Simulation summary

A substitutional Sb impurity (Sb_Si) in diamond cubic elemental silicon (charge +1, atom: Si with 3 Si at 2.35 Å and 1 Sb at 2.56 Å, 2.6 Å from the defect) was studied in HSE06 ΔSCF on r2SCAN geometries (remark: such values missed their lab check; one k-point can split like atoms by about 0.3 eV; the frozen core may make Si's shifts 10 to 20% too large), where its core-level Si 2p binding-energy shift (relative to the perfect crystal) equals 0.61 eV.
interstitial O near the interface of amorphous HfO2 on amorphous InGaZnO4 (1.8 Å into the amorphous HfO2 from interface 1, bonded to 3 Hf at charge +2, bonded to 1 Ga + 2 Hf + 1 In at charge -2) was studied in TASK (remark: one site in one model; the defect moves or rebonds away from this site; not converged with the cell's size; the same calculation in HSE06 missed its lab check), where its effective correlation energy U (charge +1) equals -1.17 eV.
Within harmonic transition-state theory on optB88-vdW//rev-vdW-DF2, the reaction CH2OH* → HCHO* + H* on Mo/N-terminated β-Mo2N(001) (remark: the same calculation in rev-vdW-DF2 missed its lab check on barriers; the program warned about an electronic state) is found to have a log10 of the forward rate constant in s⁻¹ (200 °C) of 7.7, a log10 of the forward rate constant in s⁻¹ (300 °C) of 8.6 and a log10 of the forward rate constant in s⁻¹ (400 °C) of 9.3.
the decomposition of surface-bound CH3NHCCH2 to surface-bound CH2CNHCH2 and hydrogen adatom on Ni(111) was studied in harmonic transition-state theory on RPBE//rev-vdW-DF2, where its log10 of the forward rate constant in s⁻¹ (200 °C) equals 3.2, its log10 of the forward rate constant in s⁻¹ (300 °C) equals 4.9, its log10 of the forward rate constant in s⁻¹ (400 °C) equals 6.1 and its log10 of the backward rate constant in s⁻¹ (300 °C, per site at unit coverages) equals 6.4.
Na impurity in copper dialuminide (I4/mcm, tetragonal) (rich conditions defined by equilibrium with the elemental solids or by vacancy formation energies falling to zero, other intermetallic or compound phases disregarded) was studied in PBEsol on r2SCAN geometries (remark: the same calculation in r2SCAN missed its lab check; this route is in doubt), where its equilibrium activation energy of diffusion by Al vacancies, from its most stable site (Cu-rich) equals 1.68 eV and its equilibrium activation energy of diffusion by Al vacancies, from its most stable site (Al-rich) equals 1.94 eV.
An O atom (bonded to 1 In, 1 Ga and 2 Zn; 3.12 Å from the defect) at an O vacancy holding one H (charge +1; as H on metal; the missing O was bonded to 1 In and 2 Zn; nearest metals Zn at 1.9 Å, In at 2.1 Å, Zn at 2.4 Å, Zn at 3.0 Å and Zn at 3.0 Å) in amorphous multicomponent oxide with In, Ga and Zn cations in a mole ratio of 1:3:6 was studied in HSE06 on r2SCAN geometries (remark: such values missed their lab check; a learned potential made the glass), where its quadrupole coupling C_Q of ¹⁷O equals -2.41 MHz.
KTaO3 with the perovskite structure ((001) film at 0% biaxial strain, space group Pm-3m, pseudocubic axes a ≤ b) was studied in r2SCAN+rVV10 (remark: this method missed its lab check; r2SCAN+rVV10 missed a lab check of how strain shifts anatase's soft mode; the soft mode is very sensitive to the pseudopotentials), where its soft-mode frequency along a equals 87 cm-1, its soft-mode frequency along b equals 87 cm-1, its soft-mode frequency along c equals 89 cm-1, its soft-mode share of the ionic permittivity along a equals 0.96, its soft-mode share of the ionic permittivity along b equals 0.96 and its soft-mode share of the ionic permittivity along c equals 0.95.
The reaction O-H* + Hf(NMe2)4 → O-Hf(NMe2)3* + HNMe2 (Hf(NMe2)4 = tetrakis(dimethylamido)hafnium) at a full inhibitor layer of chlorotrimethylsilane (bound by SiMe3Cl + H* → SiC3H9* + HCl; 2.5 per nm²) on a-HfO2 (6.7 OH/nm²) (lateral cell area: 1.19 nm²) was studied in optB88-vdW//r2SCAN+rVV10 (remark: not checked against measurements; a surface atom is drawn up, over an unknown barrier; one patch of a glass that a learned potential made), where its reaction energy (from the separated reactants to the adsorbed products) equals -0.92 eV and its reaction energy (from the separated reactants to the separated products) equals -0.39 eV.
Br_Si in IrSi(011) (Si termination, depth 1.5 Å) (indices refer to a cell with b < a < c) was studied in BEEF-vdW on rescaled rev-vdW-DF2 geometries (remark: the same calculation in rev-vdW-DF2 missed its lab check on pure metals; metastable, as the impurity lies over 1 eV lower away from the site), where its substitution energy (Br taken from gaseous HBr minus ½ H2, Si returned to solid Si) equals 4.11 eV.
a polar tetragonal (P4mm) PbTiO3(001) slab between the (001) faces of two short-circuited platinum electrodes (17 cation planes thick, ending in TiO2, fcc Pt strained to fit the film, abrupt single-domain model, with Zr in place of all the outermost cations at its top interface, polarized away from the top interface) was studied in PBEsol on r2SCAN+rVV10 geometries (remark: not checked against measurements), where its shift of the top interface's electron barrier from the stoichiometric interface's equals -0.25 eV.
Within DFT (PBEsol), CsCl-type YAl (cell and coordinates from the r²SCAN meta-GGA) is found to have a product ρλ of resistivity and mean free path (constant mean free path) of 22.0 ×10⁻¹⁶ Ω m².
InH3(AsH3)(g) dissociating to InH3(g) and AsH3(g) was studied in PBE0-D3(BJ)//ωB97X-D3(BJ) (remark: not checked against measurements), where its bond dissociation energy at 0 K equals 0.35 eV.
Within DFT-LDA, rutile TiO2 with 2 Al for Ti and 1 O vacancy in 16 formula units (lowest arrangement found, (110) film clamped to the lattice of SnO2, space group P1, the ideal rutile cell's axes a ≤ b, single domain at 0 K and fixed strain) (remark: the same calculation in r2SCAN+rVV10 missed its lab check; the rutile cell can't hold a distortion that may lower it; for one orientation of the dopants; the cell is polar, so this may be a frozen ferroelectric's response; undoped rutile TiO2 comes out much too soft) is found to have a lowest principal static permittivity of 33.9, a middle principal static permittivity of 63.9 and a highest principal static permittivity of 280.
Within RPBE on r2SCAN+rVV10 geometries, a shorted metal-ferroelectric-metal structure of Pca2_1 Hf0.5Zr0.5O2(001) with Ti-terminated TiB2(0001) as top and bottom electrodes (8 cation layers thick, ordered alloy, AlB2-type TiB2 strained to match the film, abrupt interfaces, single domain, polarization relative to cubic fluorite) (remark: the same calculation in r2SCAN+rVV10 missed its lab check; a band edge is near the Fermi level in r2SCAN+rVV10, so carriers may spill into the film; includes any change in the interface's bonding) is found to have a change in the electron barrier on polarization switching (pointing away from the electrode minus toward it) of 0.54 eV.
Within ωB97M-V//r2SCAN+rVV10, HF adsorbed on chlorinated rutile TiO2(110), with 2.6 terminal Cl and 2.6 bridging Cl per nm² (coverage 0.87 per nm², intact) (remark: not checked against measurements; depends on the slab's thickness) is found to have an adsorption energy (negative if bound) of -0.88 eV.
Within rev-vdW-DF2, Cu(C2H5) adsorbed on Cu(111) is found to have a net Bader charge on the adsorbate of 0.01 e, a work function change on adsorption (one adsorbate per 0.9 nm²) of -0.22 eV and a highest harmonic wavenumber of the adsorbate of 3004 cm-1.
Within r2SCAN+rVV10//rev-vdW-DF2, the reaction Ti(Cp)* → Ti* + (Cp)* on Si-terminated TiSi(210) (axes b < c < a) (remark: the same calculation in rev-vdW-DF2 missed its lab check; DFT didn't follow the whole path) is found to have an activation barrier from the adsorbed reactant of 2.04 eV.
Within r2SCAN+rVV10, the reaction Si-N + H2 → Si-H + H-N of one molecule with one Si-N bond in silicon-rich hydrogenated amorphous silicon nitride (SiN:H) with 13% H (modelled as Si52N56H16) (at one 1.79 Å bond picked as typical, with the attacked Si bonded to 1 H, 2 N and 1 Si, and the leaving N to 3 Si at angles of 108° and 115° to the bond, before the molecule comes) (remark: the glass is a bond-switching model) is found to have a Bader charge of the attacked Si of 2.06 e and a Bader charge of the leaving N of -2.29 e.
As on Si's site next to interstitial N in 4H-SiC (P63mc) (4H polytype, charge +1, spin 1/2, on the quasi-cubic site of Si, about C1 symmetry, nucleus: Si with 4 C at 1.80 to 1.88 Å, 1.8 Å from the atom with the most spin) was studied in DD-PBE0 on HSE06 geometries (remark: the isotropic part lacks core polarization), where its isotropic ²⁹Si hyperfine coupling a equals 28.8 MHz and its axial ²⁹Si hyperfine coupling b (A∥ = a + 2b) equals 0.94 MHz.
the reaction Ru(CF3C(O)CC(CF3)O)(hfac)* → Ru(hfac)* + CF3C(O)CC(CF3)O* on Ru(0001) (hfac: hexafluoroacetylacetonate) was studied in optB88-vdW//rev-vdW-DF2 (remark: this method puts whole depositions too far uphill), where its reaction energy (each species adsorbed separately) equals 0.34 eV.
Within DD-RSH-CAM, a substitutional Sc impurity at the In site (Sc_In) in zinc-blende indium(III) arsenide (remark: this method missed its lab check) is found to have an only stable charge of 0.00 e.
Within RPBE ΔSCF on r2SCAN+rVV10 geometries, a surface Ru atom (bonded to 6 Al and 4 Ru, and to N of the adsorbate; 0.1 Å above the adsorbate-free surface's top heavy atom; one of 2 alike) beside adsorbed atomic N on bare RuAl(110) (coverage 1.00 per nm²) (remark: its lab check passed, but had no case like this) is found to have a core-level Ru 3d5/2 binding-energy shift (relative to the substrate's own line) of 0.68 eV.
the gas-phase ion-pair formation e⁻ + HfCp2H → HfCpH⁺ + Cp⁻ + e⁻ was studied in PBE0-D3(BJ)//ωB97X-D3(BJ) (remark: not checked against measurements), where its thermochemical threshold energy at 0 K equals 9.22 eV.
the gas-phase dissociative ionization e⁻ + SbMe2(SMe) → SbMe2 + SMe⁺ + 2 e⁻ was studied in r2SCAN-D4//ωB97X-D3(BJ) (remark: not checked against measurements), where its thermochemical threshold energy at 0 K equals 11.53 eV.
Within transition-state theory on r2SCAN+rVV10, the reaction Mo(CO)6 → Mo(CO)5* + CO on amorphous Si3N4 surface with 4.3 NH2 nm⁻² and 4.3 NH nm⁻² (supercell area 1.16 nm², p_gas = 10 Pa) (remark: this method missed its lab check on sticking probabilities; its edge-sharing tetrahedra may be unusually reactive; one patch of a glass that a learned potential made; the slab has a lower form) is found to have a log10 of the net rate per site in s⁻¹, ignoring competing reactions (150 °C) of -7.6, a log10 of the net rate per site in s⁻¹, ignoring competing reactions (250 °C) of -6.2, a log10 of the net rate per site in s⁻¹, ignoring competing reactions (350 °C) of -5.2 and a log10 of the net rate per site in s⁻¹, ignoring competing reactions (450 °C) of -4.5.
gaseous MoO3 was studied in PBE0-D3(BJ), where its dipole moment equals 4.78 D, its HOMO energy equals -9.13 eV, its computed HOMO-LUMO gap equals 4.44 eV, its zero-point energy equals 23.6 kJ/mol, its standard entropy at 298 K equals 284 J/(mol K) and its harmonic wavenumber of the strongest infrared band equals 989 cm-1.
Within DFT (PBEsol), Ru at the coincidence-site-lattice (CSL) interface of Cu(111) and trigonal Ta2N(0001) with Ta termination (one impurity atom per 0.72 nm², near-coincidence match of 13:9 surface cells, in-plane rotation 13.9°, misfit accommodated by straining Ta2N -1.2% and -1.2%) (remark: not checked against measurements; an idealized interface, with no sites tried inside the Ta2N) is found to have a segregation energy from a substitutional site in bulk Cu (negative if bound) (most stable site) of -0.68 eV.
Within scalar-relativistic r2SCAN, an isolated Zn⁰–Ag⁰ atom pair (lowest-energy electronic solution found, classical scattering integral over the repulsive part of the pair potential, energy as ECM) (remark: not checked against measurements) is found to have a momentum-transfer cross section (at 100 eV) of 4.36 Å², a momentum-transfer cross section (at 300 eV) of 2.75 Å², a momentum-transfer cross section (at 1000 eV) of 1.48 Å² and a momentum-transfer cross section (at 3000 eV) of 0.800 Å².
A surface Al atom (bonded to 6 Ni and 3 Al, and to F and C of the adsorbate; 0.1 Å above the adsorbate-free surface's top heavy atom) beside reacted hexafluorobutadiene (split into 2 × F (on Al) and C4F4 (on Al and Ni)) on clean NiAl(110) surface (surface coverage 1.08 nm⁻²) was studied in RPBE ΔSCF on r2SCAN+rVV10 geometries (remark: its lab check passed, but had no case like this; its calibration, in a metal, may not carry over; other products may be lower), where its core-level Al 2p3/2 binding energy (from the Fermi level, calibrated to one measured line) equals 73.39 eV.
Within DFT (r2SCAN), Os migration by the vacancy mechanism in Os (P63/mmc) (self-diffusion) is found to have a relaxation volume (in the lowest state) of -4.1 Å³ and a relaxation volume (at the transition state) of -0.8 Å³.
Within r2SCAN+rVV10, the reaction Al* + F* + HNMe2(g) → Al(NMe2)* + HF(g) at a top Al atom (originally bonded to 3 F and 3 O) on fluorinated α-Al2O3(0001), with 10.2 F per nm² (in a rebuilt form of the surface, 1.37 nm² cell) (remark: not checked against measurements; the starting site has a lower form; the surface has many rebuilt forms, and lower ones may exist) is found to have a reaction energy of the ligand's uptake of 0.06 eV.
Diffusion of the Si_In-V_In complex in bixbyite indium sesquioxide (Ia-3, cubic) (path: the lowest for long-range travel, charge -2) was studied in DFT (r2SCAN) (remark: a rival form or path lies close; not checked against measurements), where its migration volume (positive if pressure raises the barrier) equals -10.6 Å³, its slope of the migration barrier with tensile biaxial strain in the (001) plane (minimum over orientations) equals -9 meV/%, its slope of the migration barrier with tensile biaxial strain in the (001) plane (maximum over orientations) equals 240 meV/%, its slope of the migration barrier with tensile strain under uniaxial stress along [110] (minimum over orientations) equals -7 meV/% and its slope of the migration barrier with tensile strain under uniaxial stress along [110] (maximum over orientations) equals 98 meV/%.